Relaxed structures from a DFT study of a C vacancy near the interface of Al2O3 on 4H-SiC(0001)

They can include metastable forms and reference structures, such as a clean host or a free molecule. Learned potentials proposed many of the starting structures, and made any amorphous part.

A periodic cell (Al50C74H4O81Si75, charge -2), relaxed in r2SCAN:
284
Lattice="11.0974 0 0 -0.4268 11.0892 0 0.2194 0.2714 24.2736" pbc="T T T"
C 8.159 0.791 0.112
C 10.309 3.074 0.215
C 7.294 3.74 0.206
C 4.262 4.433 0.172
C 6.466 6.651 0.216
C 0.417 8.202 0.197
C 5.564 9.624 0.172
C 0.038 0.085 0.287
C 5.154 1.512 0.31
C 3.413 7.509 0.273
C 8.655 8.907 0.257
C 2.569 10.471 0.277
C 2.194 2.331 0.372
C 1.275 5.233 0.377
C 9.439 5.974 0.417
Si 6.464 0.261 0.802
Si 8.586 2.515 0.79
Si 5.588 3.265 0.844
Si 4.721 6.185 0.768
Si 6.869 8.397 0.792
Si 0.439 1.834 0.884
Si 7.71 5.443 0.901
Si 1.684 7.014 0.868
Si 3.902 9.203 0.901
Si 0.853 9.891 0.881
Si 8.979 10.677 0.853
Si 3.471 1.067 0.982
Si 2.619 4.051 1.003
Si 10.684 4.737 1.05
Si 9.893 7.695 0.984
C 6.444 0.294 2.72
C 8.576 2.52 2.718
C 5.579 3.267 2.747
C 4.713 6.223 2.704
C 6.878 8.438 2.705
C 8.998 10.667 2.746
C 3.45 1.055 2.822
C 0.469 1.802 2.772
C 2.597 4.023 2.844
C 7.707 5.467 2.78
C 1.728 6.967 2.77
C 9.856 7.704 2.832
C 3.865 9.202 2.773
C 0.891 9.923 2.768
C 10.694 4.739 2.874
Si 1.732 0.555 3.424
Si 9.845 1.303 3.395
Si 6.868 2.026 3.37
Si 3.889 2.785 3.443
Si 8.972 4.234 3.435
Si 5.993 4.995 3.396
Si 3.023 5.759 3.424
Si 8.13 7.202 3.403
Si 5.159 7.947 3.368
Si 2.16 8.69 3.422
Si 10.274 9.441 3.418
Si 7.292 10.161 3.381
Si 4.319 10.907 3.421
Si 0.888 3.511 3.462
Si 0.036 6.478 3.461
C 1.732 0.556 5.303
C 9.846 1.308 5.286
C 6.857 2.03 5.274
C 3.878 2.774 5.32
C 0.89 3.515 5.327
C 8.981 4.249 5.314
C 5.992 4.998 5.291
C 3.017 5.746 5.31
C 0.028 6.475 5.323
C 8.119 7.211 5.277
C 5.146 7.952 5.274
C 2.156 8.689 5.309
C 10.269 9.444 5.292
C 7.284 10.165 5.274
C 4.299 10.904 5.304
Si 6.433 0.303 5.926
Si 3.44 1.043 5.943
Si 0.458 1.79 5.941
Si 8.556 2.526 5.933
Si 5.588 3.27 5.933
Si 2.598 4.015 5.949
Si 7.704 5.494 5.934
Si 4.721 6.235 5.944
Si 9.828 7.714 5.918
Si 6.852 8.444 5.93
Si 3.863 9.177 5.946
Si 8.989 10.671 5.925
Si 10.699 4.75 5.951
Si 1.725 6.969 5.97
Si 0.873 9.916 5.955
C 9.798 7.715 7.745
C 6.419 0.299 7.806
C 3.436 1.037 7.821
C 0.461 1.799 7.811
C 8.549 2.53 7.812
C 5.592 3.272 7.815
C 2.602 4.007 7.826
C 10.703 4.75 7.815
C 7.715 5.5 7.808
C 4.719 6.238 7.831
C 1.713 6.955 7.836
C 6.845 8.451 7.81
C 3.848 9.176 7.838
C 0.862 9.916 7.823
C 8.985 10.681 7.793
Si 8.118 0.799 8.45
Si 5.15 1.54 8.44
Si 10.262 3.026 8.437
Si 10.697 11.159 8.449
Si 2.172 2.281 8.457
Si 7.298 3.797 8.465
Si 4.31 4.505 8.454
Si 1.314 5.233 8.482
Si 9.434 6.02 8.459
Si 6.443 6.726 8.47
Si 3.4 7.448 8.487
Si 0.364 8.174 8.525
Si 8.568 8.949 8.463
Si 5.564 9.659 8.478
Si 2.548 10.401 8.486
C 11.103 0.145 10.307
C 8.079 0.815 10.345
C 5.147 1.553 10.311
C 10.238 3.026 10.308
C 4.326 4.496 10.347
C 9.534 6.077 10.301
C 8.622 8.992 10.305
C 2.19 2.271 10.364
C 7.321 3.84 10.374
C 1.338 5.144 10.37
C 6.462 6.728 10.354
C 3.35 7.431 10.383
C 5.552 9.641 10.383
C 2.523 10.389 10.395
Si 0.441 1.824 10.897
Si 8.534 2.534 10.893
Si 5.623 3.283 10.926
Si 10.681 4.759 10.922
Si 10.494 7.924 10.923
Si 8.981 10.689 10.895
Si 6.376 0.285 10.98
Si 3.451 1.035 10.97
Si 2.629 3.983 10.954
Si 7.865 5.619 11.018
Si 4.734 6.24 10.956
Si 6.946 8.444 10.99
Si 3.809 9.136 10.96
Si 1.573 6.861 11.099
Si 0.728 9.961 11.109
H 0.466 1.79 12.374
H 4.729 6.199 12.448
O 10.622 4.659 12.515
O 9.087 10.803 12.543
O 6.166 0.298 12.616
O 8.421 2.496 12.565
O 5.612 3.186 12.604
O 2.796 3.966 12.64
O 9.872 7.993 12.607
O 6.975 8.294 12.594
O 3.707 9.192 12.635
O 3.644 1.122 12.651
O 8.085 5.712 12.671
O 1.962 6.741 12.761
O 0.885 10.166 12.799
Al 8.243 7.463 13.49
Al 4.258 10.785 13.486
Al 4.011 2.857 13.553
Al 9.357 4.146 13.612
Al 2.181 8.404 13.746
Al 10.159 9.5 13.662
Al 9.552 1.077 13.768
Al 6.909 2.41 13.76
Al 2.61 5.396 13.934
O 10.307 2.654 14.148
O 7.943 1.073 14.607
O 5.152 1.946 14.649
O 7.741 3.81 14.6
O 8.728 8.941 14.607
O 2.806 10.102 14.64
Al 1.083 10.975 14.609
O 10.373 11.146 14.556
O 3.961 4.368 14.736
O 0.562 8.769 14.719
O 2.015 1.627 14.8
O 3.004 7.072 14.803
Al 0.72 2.779 15.018
O 1.31 4.525 14.97
O 9.802 5.247 15.036
O 7.688 6.853 15.221
O 5.196 10.454 15.161
Al 8.012 5.179 15.692
Al 6.713 11.193 15.778
Al 0.184 5.491 15.949
Al 3.872 9.605 16.095
Al 4.756 1.363 16.248
Al 8.183 8.394 16.191
Al 4.447 4.381 16.421
Al 2.887 7.156 16.538
Al 0.417 8.641 16.539
O 10.995 2.396 16.632
O 1.004 6.9 16.602
O 0.643 10.609 16.56
O 6.214 4.388 16.787
O 6.409 1.38 16.909
O 4.581 8.002 16.863
O 2.363 8.862 16.9
O 7.4 10.026 16.9
O 4.038 2.758 17.125
O 9.743 8.468 17.127
O 3.518 11.108 17.067
O 8.894 5.058 17.305
O 3.272 5.522 17.299
Al 0.249 0.867 17.418
O 0.354 4.721 17.626
Al 6.864 2.958 17.672
Al 10.057 3.567 17.73
O 7.327 7.453 17.72
Al 1.937 10.436 17.839
O 8.542 2.616 18.037
Al 5.674 7.786 18.225
O 1.824 1.088 18.331
Al 8.66 6.46 18.345
Al 1.881 5.162 18.414
O 9.681 11.257 18.501
Al 3.258 2.094 18.556
O 0.595 9.071 18.633
Al 7.149 10.332 18.674
Al 9.921 9.048 18.939
O 5.577 9.492 18.907
O 2.372 3.543 19.198
O 10.584 2.701 19.278
Al 9.174 1.484 19.368
O 6.184 3.457 19.358
O 9.833 7.229 19.407
O 2.692 10.028 19.37
O 4.599 1.198 19.481
O 5.384 6.463 19.524
O 7.388 0.826 19.55
O 8.224 9.32 19.599
O 1.701 6.434 19.683
Al 4.317 10.479 19.659
O 8.149 5.5 19.758
Al 1.797 8.428 19.823
Al 6.489 5.111 19.936
Al 0.996 2.843 20.102
Al 5.929 2.049 20.443
O 3.405 8.137 20.582
Al 9.437 6.283 20.913
O 1.517 1.368 21.023
O 10.226 9.693 20.97
Al 4.437 6.894 21.057
O 9.622 1.151 21.185
O 0.698 4.183 21.196
Al 1.508 5.82 21.427
Al 8.528 9.191 21.398
O 4.523 10.335 21.43
Al 11.159 0.265 21.479
O 1.384 9.063 21.519
O 4.427 2.565 21.605
O 3.428 5.476 21.599
O 11.018 6.843 21.729
O 8.283 7.398 21.693
O 7.208 2.341 21.789
O 6.456 5.15 21.776
O 5.736 7.886 21.851
O 9.253 4.69 22.013
Al 3.037 9.338 22.027
O 7.273 10.36 21.956
Al 2.985 1.449 22.112
Al 8.266 0.944 22.368
Al 7.659 3.957 22.519
Al -0.01 8.531 22.517
Al 5.758 9.605 22.483
Al 3.933 4.067 22.617
Al 6.89 6.79 22.565
Al 10.848 4.206 22.733
O 2.751 10.966 23.02
O 0.383 0.364 23.135
O 3.521 8.044 23.114
O 9.352 9.146 23.116
O 2.595 2.82 23.167
O 1.229 5.266 23.219
H 5.349 1.777 23.491
H 9.71 6.292 23.604

A periodic cell (Al50C74H4O81Si75, charge -2), relaxed in r2SCAN:
284
Lattice="11.0974 0 0 -0.4268 11.0892 0 0.2194 0.2714 24.2736" pbc="T T T"
C 8.181 0.784 0.117
C 10.329 3.067 0.218
C 7.318 3.735 0.21
C 4.283 4.426 0.169
C 6.488 6.645 0.218
C 0.437 8.195 0.199
C 5.586 9.617 0.173
C 0.058 0.08 0.287
C 5.178 1.505 0.31
C 3.431 7.503 0.268
C 8.678 8.902 0.262
C 2.587 10.466 0.277
C 2.213 2.324 0.371
C 1.294 5.226 0.371
C 9.463 5.968 0.422
Si 6.489 0.254 0.805
Si 8.61 2.508 0.794
Si 5.611 3.259 0.842
Si 4.743 6.179 0.764
Si 6.893 8.39 0.793
Si 0.46 1.827 0.887
Si 7.735 5.439 0.903
Si 1.705 7.006 0.865
Si 3.925 9.197 0.898
Si 0.873 9.886 0.882
Si 9.003 10.671 0.86
Si 3.493 1.061 0.978
Si 2.638 4.042 0.998
Si 9.917 7.688 0.991
Si 10.708 4.729 1.052
C 6.479 0.287 2.722
C 8.608 2.511 2.724
C 5.61 3.261 2.744
C 4.745 6.218 2.695
C 6.915 8.43 2.711
C 3.48 1.05 2.818
C 0.497 1.793 2.777
C 2.622 4.014 2.837
C 7.74 5.463 2.784
C 1.758 6.959 2.766
C 9.889 7.697 2.84
C 3.899 9.197 2.768
C 0.921 9.916 2.77
C 9.032 10.657 2.756
C 10.724 4.73 2.878
Si 1.764 0.549 3.425
Si 9.877 1.292 3.406
Si 6.9 2.02 3.371
Si 3.919 2.782 3.436
Si 9.003 4.226 3.439
Si 6.026 4.989 3.39
Si 3.058 5.748 3.41
Si 8.17 7.196 3.417
Si 5.195 7.941 3.364
Si 2.196 8.684 3.413
Si 10.31 9.429 3.431
Si 7.327 10.153 3.388
Si 4.353 10.904 3.415
Si 0.916 3.502 3.468
Si 0.068 6.468 3.465
C 1.775 0.549 5.304
C 9.883 1.29 5.303
C 6.895 2.027 5.274
C 3.913 2.776 5.31
C 0.921 3.501 5.337
C 9.016 4.237 5.318
C 6.033 4.994 5.281
C 3.065 5.732 5.283
C 0.072 6.461 5.328
C 8.176 7.204 5.302
C 5.196 7.948 5.269
C 2.208 8.682 5.293
C 10.319 9.427 5.314
C 7.329 10.156 5.286
C 4.343 10.907 5.294
Si 6.476 0.301 5.924
Si 3.484 1.048 5.934
Si 8.594 2.515 5.941
Si 5.623 3.271 5.924
Si 2.631 4.014 5.946
Si 7.74 5.483 5.936
Si 4.761 6.229 5.929
Si 1.787 6.954 5.937
Si 6.901 8.434 5.939
Si 3.914 9.18 5.931
Si 9.036 10.649 5.947
Si 0.497 1.772 5.956
Si 10.73 4.737 5.962
Si 9.893 7.697 5.959
Si 0.934 9.905 5.955
C 6.473 0.302 7.803
C 3.488 1.061 7.806
C 0.502 1.765 7.834
C 8.591 2.514 7.823
C 5.624 3.281 7.803
C 2.625 4.014 7.82
C 10.725 4.735 7.83
C 7.745 5.488 7.809
C 4.762 6.237 7.807
C 1.807 6.931 7.769
C 9.902 7.69 7.822
C 6.907 8.436 7.826
C 3.916 9.192 7.81
C 0.953 9.9 7.82
C 9.043 10.642 7.83
Si 5.2 1.553 8.429
Si 4.331 4.517 8.441
Si 8.174 0.777 8.455
Si 2.211 2.293 8.457
Si 10.307 2.998 8.455
Si 7.326 3.78 8.461
Si 1.336 5.255 8.485
Si 9.448 5.986 8.476
Si 6.464 6.709 8.47
Si 3.465 7.468 8.471
Si 0.561 8.135 8.527
Si 8.635 8.9 8.486
Si 5.624 9.666 8.47
Si 2.639 10.431 8.472
Si -0.322 11.101 8.472
C 8.164 0.759 10.347
C 5.215 1.587 10.297
C 10.286 2.956 10.335
C 4.311 4.528 10.329
C 9.399 5.946 10.337
C 3.395 7.527 10.328
C 2.21 2.33 10.364
C 7.32 3.786 10.371
C 1.27 5.303 10.353
C 6.434 6.705 10.355
C 8.669 8.877 10.373
C 5.638 9.673 10.371
C 2.698 10.513 10.358
C -0.296 11.051 10.357
Si 0.509 1.735 10.914
Si 8.567 2.491 10.897
Si 5.614 3.305 10.912
Si 2.573 4.112 10.924
Si 10.695 4.728 10.937
Si 4.668 6.289 10.934
Si 1.274 7.415 10.928
Si 3.903 9.189 10.938
Si 9.061 10.611 10.924
Si 6.437 0.311 10.983
Si 3.523 1.126 10.952
Si 7.75 5.528 11.04
Si 6.905 8.41 11.004
Si 9.979 7.584 11.131
Si 1.085 9.853 11.113
H 0.523 1.706 12.392
H 4.648 6.234 12.43
O 10.559 4.672 12.529
O 6.201 0.402 12.624
O 3.661 1.209 12.638
O 8.415 2.43 12.564
O 5.605 3.238 12.588
O 2.753 4.075 12.609
O 1.754 7.005 12.625
O 6.841 8.277 12.608
O 3.796 9.299 12.602
O 9.069 10.727 12.569
O 7.949 5.673 12.689
O 9.616 7.884 12.782
O 1.039 10.084 12.805
Al 4.013 2.962 13.527
Al 4.252 10.853 13.467
Al 9.317 4.128 13.641
Al 8.005 7.41 13.589
Al 2.036 8.52 13.649
Al 6.867 2.349 13.73
Al 9.514 1.078 13.756
Al 2.496 5.501 13.839
Al 9.957 9.458 13.796
O 10.289 2.643 14.134
O 10.317 11.124 14.543
O 7.929 1.049 14.623
O 5.123 1.994 14.632
O 7.706 3.76 14.594
O 2.762 10.105 14.635
Al 1.025 10.958 14.62
O 3.905 4.428 14.704
O 2.882 7.108 14.716
O 0.406 8.811 14.741
O 8.486 8.983 14.684
O 1.946 1.606 14.811
O 1.25 4.555 14.929
Al 0.691 2.793 15.013
O 9.727 5.229 15.061
O 5.149 10.517 15.164
O 7.579 6.805 15.28
Al 7.918 5.117 15.726
Al 6.698 11.183 15.799
Al 0.129 5.496 15.936
Al 3.821 9.617 16.067
Al 4.737 1.355 16.216
Al 8.076 8.38 16.273
Al 4.41 4.391 16.38
Al 2.824 7.163 16.464
O 10.954 2.406 16.629
O 0.946 6.91 16.579
Al 0.354 8.646 16.564
O 0.592 10.618 16.572
O 6.198 4.388 16.758
O 4.541 8.006 16.82
O 6.38 1.385 16.907
O 2.317 8.865 16.877
O 7.329 10.023 16.957
O 4.021 2.764 17.097
O 9.673 8.459 17.147
O 3.478 11.118 17.058
O 8.841 5.046 17.33
O 3.233 5.539 17.256
Al 0.219 0.886 17.429
O 0.32 4.729 17.616
Al 6.833 2.954 17.671
Al 10.023 3.572 17.734
O 7.269 7.445 17.756
Al 1.905 10.441 17.827
O 8.512 2.607 18.05
Al 5.6 7.778 18.22
O 1.798 1.1 18.332
Al 1.858 5.169 18.391
Al 8.628 6.46 18.362
Al 3.245 2.098 18.53
O 9.659 11.255 18.511
O 0.559 9.055 18.622
Al 7.092 10.32 18.719
O 5.522 9.475 18.922
Al 9.887 9.059 18.959
O 2.357 3.551 19.173
O 10.567 2.699 19.274
Al 9.153 1.48 19.375
O 6.159 3.458 19.353
O 9.807 7.23 19.417
O 2.654 10.023 19.359
O 4.572 1.198 19.476
O 5.343 6.452 19.526
O 7.35 0.825 19.573
O 8.188 9.316 19.621
O 1.687 6.431 19.674
Al 4.273 10.481 19.66
O 8.121 5.505 19.779
Al 1.771 8.424 19.818
Al 6.461 5.109 19.945
Al 0.99 2.838 20.085
Al 5.921 2.04 20.439
O 3.38 8.136 20.584
Al 9.429 6.281 20.922
O 1.512 1.369 21.02
O 10.211 9.696 20.953
Al 4.418 6.899 21.067
O 9.615 1.149 21.187
O 0.698 4.173 21.192
Al 1.506 5.809 21.418
Al 8.523 9.189 21.413
O 4.51 10.331 21.428
Al 11.156 0.262 21.478
O 1.368 9.074 21.519
O 4.429 2.558 21.604
O 3.423 5.472 21.601
O 11.02 6.84 21.727
O 8.285 7.397 21.713
O 7.207 2.342 21.792
O 6.445 5.144 21.787
O 5.732 7.882 21.849
O 9.258 4.687 22.015
Al 3.024 9.336 22.03
O 7.27 10.36 21.967
Al 2.98 1.447 22.108
Al 8.265 0.945 22.375
Al 7.663 3.955 22.52
Al -0.005 8.519 22.526
Al 5.752 9.602 22.481
Al 3.943 4.063 22.614
Al 6.886 6.785 22.567
Al 10.856 4.197 22.733
O 2.75 10.965 23.02
O 0.388 0.364 23.133
O 3.527 8.042 23.109
O 9.37 9.148 23.119
O 2.601 2.819 23.166
O 1.232 5.263 23.215
H 5.374 1.767 23.49
H 9.737 6.288 23.609

A periodic cell (Al50C74H4O81Si75, charge +4), relaxed in HSE06:
284
Lattice="11.0974 0 0 -0.4268 11.0892 0 0.2194 0.2714 24.2736" pbc="T T T"
C 8.171 0.796 0.138
C 7.308 3.744 0.229
C 4.276 4.436 0.191
C 6.476 6.654 0.245
C 0.433 8.207 0.226
C 5.576 9.624 0.202
C 0.053 0.091 0.296
C 5.166 1.519 0.33
C 10.318 3.082 0.25
C 3.426 7.513 0.307
C 8.672 8.913 0.269
C 2.584 10.477 0.294
C 2.207 2.335 0.381
C 1.284 5.236 0.387
C 9.455 5.98 0.445
Si 6.477 0.266 0.806
Si 8.599 2.521 0.799
Si 5.602 3.271 0.85
Si 4.733 6.187 0.777
Si 6.887 8.4 0.796
Si 0.454 1.841 0.889
Si 7.725 5.448 0.909
Si 1.698 7.015 0.878
Si 3.915 9.211 0.919
Si 0.868 9.901 0.888
Si 8.995 10.684 0.857
Si 3.483 1.076 0.993
Si 2.63 4.056 1.004
Si 9.908 7.702 0.998
Si 10.7 4.742 1.067
C 6.465 0.308 2.731
C 8.594 2.531 2.737
C 4.733 6.23 2.719
C 6.903 8.446 2.721
C 3.467 1.07 2.844
C 0.488 1.812 2.795
C 5.6 3.278 2.761
C 7.73 5.479 2.801
C 1.746 6.978 2.795
C 3.885 9.214 2.799
C 0.91 9.936 2.792
C 9.021 10.678 2.767
C 2.614 4.035 2.856
C 10.713 4.751 2.901
C 9.877 7.717 2.861
Si 5.185 7.954 3.345
Si 1.752 0.569 3.411
Si 9.863 1.317 3.386
Si 6.888 2.039 3.36
Si 3.911 2.805 3.427
Si 8.991 4.243 3.43
Si 6.016 5.004 3.382
Si 3.046 5.768 3.406
Si 8.153 7.211 3.397
Si 2.182 8.704 3.403
Si 10.296 9.454 3.408
Si 7.308 10.172 3.362
Si 4.344 10.926 3.403
Si 0.909 3.525 3.454
Si 0.056 6.486 3.454
C 1.758 0.577 5.331
C 9.865 1.323 5.297
C 6.881 2.05 5.281
C 3.903 2.805 5.32
C 0.914 3.534 5.339
C 9.006 4.263 5.327
C 6.023 5.012 5.29
C 3.048 5.758 5.311
C 0.056 6.489 5.342
C 8.153 7.226 5.304
C 5.179 7.959 5.263
C 2.185 8.709 5.328
C 10.299 9.46 5.327
C 7.301 10.178 5.271
C 4.327 10.93 5.298
Si 6.46 0.329 5.895
Si 3.481 1.082 5.897
Si 0.471 1.819 5.91
Si 8.574 2.545 5.918
Si 5.616 3.292 5.91
Si 2.622 4.033 5.926
Si 10.716 4.758 5.93
Si 7.726 5.5 5.912
Si 4.758 6.243 5.903
Si 1.769 6.97 5.904
Si 9.857 7.721 5.887
Si 6.874 8.46 5.892
Si 3.918 9.2 5.878
Si 0.91 9.946 5.885
Si 8.992 10.691 5.88
C 6.444 0.33 7.794
C 3.477 1.1 7.791
C 0.48 1.831 7.803
C 8.572 2.553 7.824
C 5.616 3.306 7.814
C 2.62 4.036 7.83
C 10.721 4.771 7.834
C 7.737 5.515 7.812
C 4.757 6.245 7.804
C 1.775 6.968 7.823
C 9.859 7.732 7.804
C 6.875 8.463 7.794
C 3.923 9.197 7.779
C 8.977 10.689 7.775
C 0.913 9.943 7.967
Si 0.469 8.15 8.26
Si 11.06 0.153 8.353
Si 8.125 0.832 8.426
Si 5.192 1.585 8.416
Si 2.194 2.318 8.439
Si 10.276 3.045 8.434
Si 4.334 4.523 8.443
Si 9.433 6.003 8.423
Si 6.46 6.74 8.437
Si 3.5 7.481 8.402
Si 8.562 8.967 8.399
Si 5.621 9.699 8.437
Si 2.734 10.474 8.366
Si 7.311 3.808 8.459
Si 1.331 5.238 8.451
O 0.577 8.271 10.141
Si 0.931 9.999 10.109
C 8.12 0.814 10.326
C 5.173 1.582 10.293
C 10.281 3.023 10.322
C 9.465 6.041 10.308
C 6.459 6.745 10.328
C 3.479 7.501 10.287
C 8.558 8.984 10.284
C 2.652 10.46 10.292
C 10.68 11.168 10.255
C 2.192 2.325 10.358
C 7.322 3.827 10.396
C 4.328 4.521 10.357
C 1.319 5.284 10.384
C 5.589 9.7 10.355
Si 3.489 1.112 10.949
Si 0.481 1.805 10.91
Si 8.564 2.531 10.904
Si 4.767 6.252 10.934
Si 1.855 6.962 10.913
Si 3.898 9.203 10.935
Si 8.974 10.692 10.897
Si 6.404 0.339 10.979
Si 5.616 3.286 10.954
Si 2.634 4.047 10.982
Si 10.683 4.758 10.97
Si 7.747 5.57 11.037
Si 9.601 7.704 11.015
Si 6.835 8.455 11
H 0.496 1.673 12.378
H 4.706 6.287 12.421
O 1.694 7.314 12.433
O 10.527 4.694 12.54
O 9.111 10.757 12.527
O 6.213 0.402 12.609
O 3.599 1.141 12.604
O 8.46 2.416 12.559
O 5.592 3.149 12.63
O 7.954 5.802 12.645
O 9.819 7.996 12.558
O 6.931 8.346 12.593
O 3.748 9.302 12.576
O 2.785 4.023 12.671
Al 4.003 2.765 13.565
Al 7.971 7.379 13.644
Al 2.326 8.503 13.62
Al 4.338 10.918 13.615
Al 6.933 2.307 13.714
Al 9.371 4.074 13.716
Al 9.992 9.52 13.687
Al 9.529 1.079 13.793
O 0.713 9.331 13.888
O 10.338 2.614 14.149
Al 2.62 5.152 14.154
O 7.716 3.753 14.55
O 7.937 1.018 14.607
O 5.022 1.669 14.598
O 2.879 6.916 14.618
O 8.712 8.773 14.65
O 10.3 11.114 14.566
O 2.9 10.055 14.654
O 1.96 1.522 14.841
O 3.971 4.181 14.818
Al 1.016 10.899 14.828
O 1.24 4.433 15.032
O 9.718 5.219 15.05
Al 0.689 2.679 15.123
O 5.306 10.327 15.154
O 7.525 6.766 15.282
Al 7.896 5.082 15.767
Al 6.732 11.16 15.833
Al 0.081 5.45 15.981
Al 3.956 9.539 16.096
Al 4.75 1.338 16.311
Al 8.129 8.335 16.303
O 0.883 6.956 16.355
Al 2.83 7.113 16.419
Al 4.458 4.324 16.515
O 0.582 10.485 16.605
O 10.969 2.324 16.688
O 6.244 4.32 16.78
O 4.541 7.902 16.789
O 6.418 1.379 16.882
Al 0.368 8.554 16.949
O 2.319 8.795 16.853
O 7.414 9.99 16.94
O 3.563 11.027 17.034
O 4.045 2.713 17.19
O 3.191 5.487 17.223
O 9.691 8.422 17.206
O 8.887 5.028 17.329
Al 0.238 0.831 17.556
O 0.343 4.733 17.638
O 7.285 7.405 17.744
Al 6.874 2.9 17.759
Al 10.055 3.535 17.802
Al 2.018 10.416 17.802
O 8.554 2.579 18.102
Al 5.614 7.721 18.225
O 1.879 1.009 18.285
Al 8.623 6.42 18.406
Al 1.882 5.099 18.466
Al 3.258 2.058 18.642
O 9.689 11.164 18.586
O 0.553 8.958 18.705
Al 7.108 10.267 18.726
O 5.52 9.434 18.867
Al 9.86 9.045 19.1
O 2.346 3.494 19.225
O 10.634 2.602 19.276
O 2.7 9.92 19.315
Al 9.162 1.415 19.426
O 6.148 3.425 19.38
O 7.37 0.78 19.546
O 4.587 1.137 19.504
O 5.335 6.417 19.526
O 9.796 7.197 19.452
O 1.711 6.397 19.684
O 8.151 9.261 19.67
Al 4.297 10.414 19.697
O 8.114 5.464 19.799
Al 1.792 8.389 19.896
Al 6.456 5.081 19.985
Al 0.983 2.826 20.188
Al 5.898 2.022 20.493
O 3.361 8.099 20.674
O 1.531 1.334 21.035
Al 9.427 6.265 20.965
O 10.188 9.658 20.972
Al 4.427 6.867 21.091
O 9.621 1.115 21.216
O 0.677 4.18 21.23
Al 1.517 5.8 21.456
O 1.362 9.128 21.547
Al 8.493 9.164 21.47
O 4.498 10.298 21.453
Al 10.734 11.312 21.512
O 4.414 2.535 21.619
O 3.419 5.45 21.623
O -0.054 6.845 21.739
O 7.205 2.322 21.801
O 6.427 5.124 21.811
O 8.287 7.374 21.759
O 5.73 7.857 21.866
O 9.249 4.688 22.044
O 7.252 10.347 22.002
Al 3.02 9.326 22.091
Al 2.979 1.429 22.154
Al 8.257 0.928 22.397
Al 7.658 3.942 22.535
Al -0.004 8.514 22.548
Al 5.737 9.575 22.512
Al 3.948 4.051 22.636
Al 6.878 6.764 22.594
Al 10.838 4.221 22.771
O 2.771 10.96 23.073
O 0.407 0.367 23.159
O 2.607 2.812 23.2
O 3.542 8.057 23.173
O 9.365 9.153 23.15
O 1.223 5.271 23.252
H 5.355 1.785 23.51
H 9.727 6.299 23.631
